{"formula": "AgMn₄Ti₅(001) surface", "sg": "P4/mmm", "xc": "RPBE", "E_ads(N) from RPBE [eV]": -2.81}
{"formula": "Fe2CoAl4", "sg": "I4/mmm", "case": "(110) surface", "xc": "RPBE", "E_ads(N) from RPBE [eV]": -0.99}
{"formula": "MoHfGe(210) surface", "sg": "Pnma", "xc": "RPBE", "E_ads(N) from RPBE [eV]": -1.60}
{"formula": "Zn₃MnHf₄(001) surface", "sg": "P4/mmm", "xc": "RPBE", "E_ads(N) from RPBE [eV]": -2.93}
{"formula": "CeRu2B", "sg": "Pnma", "case": "(001) surface", "xc": "RPBE", "E_ads(N) from RPBE [eV]": -0.77}
{"formula": "InSc₃S(201) surface", "sg": "Pnma", "xc": "RPBE", "E_ads(N) from RPBE [eV]": -2.64}
{"formula": "Zn₃Sc₂Ge(011) surface", "sg": "Pmc2₁", "xc": "RPBE", "E_ads(N) from RPBE [eV]": -1.46}
{"formula": "InY₂S(101̄0) surface", "sg": "P6₃/mmc", "xc": "RPBE", "E_ads(N) from RPBE [eV]": -1.03}
{"formula": "Bi₅In₄Ba₅(001) surface", "sg": "P4nc", "xc": "RPBE", "remark": "relaxed again to a volume 9% larger than its try's", "E_ads(N) from RPBE [eV]": 1.60}
{"formula": "MnCoAl2", "sg": "P4/mmm", "case": "(102) surface", "xc": "RPBE", "E_ads(N) from RPBE [eV]": -0.66}
{"formula": "FeMnB₃(131) surface", "sg": "Cmcm", "xc": "RPBE", "E_ads(N) from RPBE [eV]": -0.20}
{"formula": "NdZn", "sg": "Pm-3m", "case": "(110) surface", "xc": "RPBE", "E_ads(N) from RPBE [eV]": -1.07}
{"formula": "cubic Laves phase Ir₂Ca(111) surface", "xc": "RPBE", "E_ads(N) from RPBE [eV]": -0.43}
{"formula": "hcp Ti(101̄1) surface", "xc": "RPBE", "E_ads(N) from RPBE [eV]": -3.47}
{"formula": "D024 Ni₃Ti(0001) surface", "xc": "RPBE", "E_ads(N) from RPBE [eV]": -0.14}
{"formula": "hexagonal ZrO(101̄1) surface", "xc": "RPBE", "E_ads(N) from RPBE [eV]": -1.92}
{"formula": "In₈Sr₁₉N₇", "sg": "Fm3̄m", "xc": "RPBE", "remark": "−0.40 eV on another face", "E_ads(N) from RPBE [eV]": 0.08}
{"formula": "WCo", "sg": "P63/mmc", "case": "(10-10) surface", "xc": "RPBE", "E_ads(N) from RPBE [eV]": -1.73}
{"formula": "Cd₂Mg₂KAs₃", "sg": "R3̄m", "xc": "RPBE", "remark": "+1.21 eV on another face", "E_ads(N) from RPBE [eV]": 2.49}
{"formula": "V5Se4", "sg": "C2/m", "case": "(20-1) surface", "xc": "RPBE", "E_ads(N) from RPBE [eV]": 1.16}
{"formula": "IrBaSi(110) surface", "sg": "P2₁3", "xc": "RPBE", "E_ads(N) from RPBE [eV]": -0.13}
{"formula": "HfFe3Co8Ga4", "sg": "R-3m", "case": "(11-20) surface", "xc": "RPBE", "E_ads(N) from RPBE [eV]": -1.00}
{"formula": "Hf2N", "sg": "P42/mnm", "xc": "RPBE", "remark": "−2.09 eV on another face", "E_ads(N) from RPBE [eV]": -3.19}
{"formula": "Rh₇Zr₄Ge₆(111) surface", "sg": "Im3̄m", "xc": "RPBE", "E_ads(N) from RPBE [eV]": -0.32}